Computed values

Crystal; Space group; Method; Remark; Heat of formation [eV per atom]; expt.
NiPTe; P3m1; DFT (LDA); -; -0.20; -
RbKSeS; P3m1; MS2; -; -1.05; -
CsNa2Sb; R3m; DFT (LDA); doubtful: it includes the strain energy of another functional's geometry; -0.41; -
MoNi6Zn; P4/mmm; DFT-HSE06; -; -0.01; -
w-BAs; -; DFT-r2SCAN; -; -0.10; -
Ge2PtS6; C2/m; r2SCAN+rVV10; -; -0.47; -
BaCa2ZnO4; Cmmm; MACE-MPA-0 (machine-learned potential); -; -2.39; -
In3GaAs3Bi; R3m; DFT (LDA); doubtful: it includes the strain energy of another functional's geometry; -0.13; -
VPdGeSi; Pmn2_1; PET-OMat-S (machine-learned potential); -; -0.27; -
Ti2BC; Amm2; DFT-PBEsol; -; -0.81; -
Rb2AgTlI4; P2/m; DFT-HSE06; -; -1.11; -
TiNbRu2; P4/mmm; revTPSS; -; -0.48; -
Mg4Zn2Te3S3; P1; DFT-PBEsol; -; -0.90; -
Ca2Pd3Ag; R-3m; DFT-HSE06; -; -0.68; -
Cd2Pb2SeS3; C2; DFT-PBEsol; -; -0.52; -
SeO3; Pnna; MACE-MPA-0 (machine-learned potential); -; -0.35; SeO3 (P-421c): formation enthalpy -39.9 kcal/mol (298 K)
Bi4Sb2S3; P-3m1; r2SCAN+rVV10; -; -0.18; -
ScVO4; Cmcm; DFT-HSE06; -; -3.03; -
TlInTe2; I-4m2; DFT-PBEsol; -; -0.25; -
Li2Pb2Se3; C2/m; DFT-PBEsol; -; -0.79; -
Cu6SnWS8; F-43m; DFT-r2SCAN; -; -0.51; -
Ca2PdGe; Amm2; r2SCAN+SOC; -; -0.71; -
Ti3Mo3Ge2Si; P-62m; DFT-PBEsol; -; -0.57; -
Cu7Si; Fm-3m; TM; -; -0.08; -